Simulation summary

r2SCAN+rVV10 on r2SCAN geometries run on single interstitial Ti atom in a-Al2O3, Fermi level at the middle of the band gap (remark: not checked against measurements; a learned potential made the glass) finished: thermodynamically stable charge state = 3 e
r2SCAN run on polar orthorhombic hafnium dioxide [Pca2_1], Y_Hf-Si_Hf pair, charge -1, C1 symmetry, local vibrational mode: the highest of 3, mainly a stretch of O-Si (remark: its lab check passed, but had no case like this) finished: harmonic vibrational frequency = 841 cm^-1, harmonic frequency with the defect's ²⁸Si replaced by ³⁰Si = 838 cm^-1
r2SCAN run on Ta2C [P-3m1], In migration by the interstitial mechanism (remark: not checked against measurements) finished: migration energy in the (001) plane = 3.28 eV, upper bound on the migration barrier for three-dimensional diffusion = 3.93 eV, dissolution energy of In at the rate-limiting saddle point (reference: bulk indium) = 12.35 eV, relative energy of the true interstitial configuration, referenced to the most stable configuration with the atom on a host site = 0.66 eV, activation energy for migration as a true interstitial, with no stop on a host atom's site = 2.91 eV
rev-vdW-DF2 run on clean Ag(111) single-crystal surface, ordered monolayer of the thiol C11H24OS (R-SH → RS* + ½ H2, R = 11-hydroxyundecyl), coverage 4.63 molecules nm⁻², 1 per surface cell (remark: this kind of calculation missed its lab check; without the metal adatoms that real thiolates bind; such tilts were far too large) finished: tail-group tilt (from surface normal) = 38 deg
rev-vdW-DF2 run on WOCl3 on Si-terminated tetragonal WSi2(112) with 12.1 preadsorbed O atoms per nm², surface cell area 1.24 nm² (remark: this method missed its lab check on clean surfaces; the surface itself rearranges; the layer rearranges into a higher form than its reference, and a lower one may exist; an adsorbed state may be short-lived; may include a further rebuilding of the surface) finished: Ead (negative = bound) = -0.59 eV, change in adsorbate binding energy from the clean surface (positive = weakened, negative = strengthened) = 2.49 eV
BEEF-vdW on rev-vdW-DF2 geometries run on bare tetragonal SrTiO3(001), TiO2-ended, ordered monolayer of the phosphonic acid C18H39O3P (R-PO(OH)2 → RPO3H* + H*, R = octadecyl, H* on a surface anion), coverage 2.2 molecules nm⁻², 2 per surface cell (remark: not checked against measurements) finished: grafting energy per molecule from the vapour onto the ungrafted surface (favourable when negative) = -3.79 eV
r2SCAN run on Rh2Si [Pnma], Co2Si-type structure, axes b < a < c, in tension along [010], other stresses relaxed (remark: past the first instability in r2SCAN) finished: ΔV/V0 at 20% tensile strain = 6.2 %
r2SCAN run on trigonal tungsten semicarbide [P-31m], Cl bound to the C vacancy, minimum-energy C position, Cl coordination: 6 W + 7 C finished: Bader charge on Cl = -0.76 e, Cl Bader volume = 14.4 Å³
r2SCAN on HSE06 geometries run on alpha-Al2O3 [R-3c], Hf on Al's site next to Zn on Al's site, charge -1, spin 1/2, about C1 symmetry, nucleus: O with 3 Al at 1.82 to 1.94 Å and 1 Hf at 2.08 Å, 2.08 Å from the atom with the most spin finished: nuclear quadrupole coupling constant of ¹⁷O = -2.58 MHz, atomic spin population (Voronoi partitioning) = 0.070 electrons
transition-state theory on PBEsol with r2SCAN+rVV10's prefactor run on lone Sn atom adsorbed on Cl-covered Si(100)-2×1 (two Cl per dimer, one on each Si atom) (remark: the same calculation in r2SCAN+rVV10 missed its lab check on barriers; the adatom is metastable, as it's lower once it enters or rearranges the surface) finished: site-to-site jump frequency per path along the second-easiest direction at 25 °C = 1.5e-05 s⁻¹, site-to-site jump frequency per path along the second-easiest direction at 100 °C = 0.039 s⁻¹, site-to-site jump frequency per path along the second-easiest direction at 250 °C = 320 s⁻¹, site-to-site jump frequency per path along the second-easiest direction at 400 °C = 46000 s⁻¹
r2SCAN run on Ni-segregated Mo(110)/wz-AlN(000-1) coincidence interface, N-terminated, one impurity atom per 0.84 nm², near-coincidence match of 6:5 surface cells, in-plane rotation 19.5°, misfit accommodated by straining AlN 1.4% and -0.6% (remark: not checked against measurements; an idealized interface, with no sites tried inside the AlN) finished: ΔE_seg (free surface) for a solute moving from a bulk Mo substitutional site onto the Mo fracture surface, negative if bound = -0.82 eV
rev-vdW-DF2 run on two-layer PtSSe on PtS2 heterostructure in the AbC BaC stacking, with S-Pt-Se sequence from the bottom in the top layer, stacking notation starts at the bottom, capitals mark anions, common in-plane lattice imposed on the layers (remark: not checked against measurements) finished: electrostatic potential offset between vacuum plateaus (top minus bottom) = 587.1 mV, interlayer shear mode (SM) frequency for rigid layers = 19.8 cm^-1, ω_LBM (rigid layers) = 30.3 cm^-1
RPBE run on single Fe adatom on the Ir(111) surface (remark: the same calculation in r2SCAN+rVV10 missed its lab check on barriers) finished: Ed (hopping, easiest direction) = 0.236 eV
LAK on r2SCAN geometries run on Si-substituted InSb (F-43m, 1.56% Si occupancy on the Sb site, 2.3×10²⁰ cm⁻³), ordered neutral dopants, r2SCAN+rVV10 lattice parameters of the pristine host, spin-orbit coupling neglected (remark: the same calculation in HSE06 missed its lab check) finished: band-filling shift of the absorption edge for as many holes in the rigid bands of the dopant-free host = 0.270 eV, optical effective mass of the undoped host at the same hole concentration in the rigid-band approximation = 0.371 m₀, unscreened Drude plasma frequency of the pure host with equivalent rigid-band hole doping = 0.916 eV
CCSD(T)//ωB97X-D3(BJ) run on gas-phase DEA reaction C2F5CH=CH2 + e⁻ → CH2CHCF2CF2 + F⁻, parent molecule: 3,3,4,4,4-pentafluoro-1-butene (remark: not checked against measurements) finished: thermochemical threshold at 0 K = 2.04 eV
HSE06 run on V_C near the polar-face nitrided SiO2–4H-SiC interface, 1.3 Å into the 4H-SiC from interface 1, the Si face, (0001), of 4H-SiC against nitrided SiO2, at a site bonded to 4 Si (remark: one site in one model; the defect moves or rebonds away from this site; this method missed its lab check) finished: isotropic 29Si hyperfine parameter at the most spin-polarized atom in charge state +1 = -280.0 MHz
r2SCAN+rVV10//rev-vdW-DF2 run on reaction SiH3N(CH3)2* → N(CH3)2* + SiH3* on Si-terminated PtSi(011) (axes b < a < c) precovered with 3.8 N(CH3)2 per nm², surface cell area 1.58 nm² (remark: the same calculation in rev-vdW-DF2 missed its lab check on clean surfaces' barriers) finished: activation barrier relative to the adsorbed reactant = 0.50 eV
harmonic transition-state theory on rev-vdW-DF2 run on Zn(C2H5)2_ads → Zn(C2H5)_ads + C2H5_ads on the Mo(110) slab (areal density of preadsorbed C2H5 = 3.6 nm⁻²), surface cell area 1.12 nm² (remark: this method missed its lab check on clean surfaces' barriers; the layer rearranges into a higher form than its reference, and a lower one may exist; may be too fast, as any rise to the separated fragments isn't counted) finished: log10 of the reactive sticking probability at 300 °C, assuming no blocking by the layer = 0.0
r2SCAN run on single C atom inserted into amorphous Ti47N33O20, one cell, lowest-energy site, Ti neighbor distances 2.04, 2.11, 2.12, 2.18, 2.21, 2.24 Å, no zero-point correction (remark: not checked against measurements; a most stable site has a host atom moved to another place, and a lower one may have been missed; a learned potential made the glass) finished: per-atom solution energy at the ground-state site, relative to diamond = -1.18 eV
r2SCAN run on interstitial H near the interface of amorphous ZrO2 on amorphous Al2O3, 4.7 Å into the amorphous Al2O3 from interface 2, bonded to 1 O at charge +1, bonded to 2 Al at charge -1 (remark: one site in one model; shallow levels aren't counted; its depth differs with its charge) finished: equilibrium charge state for EF = E_VBM of a-ZrO2 = 1 e, stable defect charge for the Fermi level at the bottom of the conduction band of amorphous ZrO2 = -1 e
CCSD(T)//ωB97X-D3(BJ) run on gas-phase dissociative ionization e⁻ + Mn(MeCp)(CO) → Mn(MeCp) + CO⁺ + 2 e⁻ (remark: not checked against measurements; spin-contaminated) finished: thermochemical threshold at 0 K = 14.47 eV
HSE06 on r2SCAN geometries run on germanium [Fd-3m], ordered Al-for-Ge substitution (1 per 16 Ge sites), cell formula Ge15Al, SG F-43m, charge 0, shear plane (111), shear direction [11-2], other σij = 0 (remark: on a coarse k-mesh that may miss the band edges) finished: band gap at the r2SCAN peak stress (highest occupied to lowest unoccupied level, zero if the solute adds carriers) = 0.00 eV
PBE0-D3(BJ)//ωB97X-D3(BJ) run on gas-phase dissociative ionization e⁻ + MnCp(CO)(SMe2) → MnCp(SMe2)⁺ + CO + 2 e⁻ (remark: not checked against measurements) finished: thermochemical threshold at 0 K = 5.95 eV
ωB97M-V/SMD//B3LYP-D4 run on reaction in which Br2 in water oxidizes the indium–phosphorus bond of the InP model cluster In(OH)2(H2O)-PH2, +3 explicit H₂O, c(etchant) = 1 mol/L, stepwise oxidation, alternative to the most favorable path found (remark: this method missed its lab check; rough, as a constrained structure stands in for a saddle; the metal has fewer neighbors than in many solids, so may react far more easily than its film; the metal may hold too few waters; ωB97M-V's barriers on metals are below measured ones) finished: ΔG‡(25 °C, largest rise from reactants or any earlier minimum) = 13.1 kJ mol⁻¹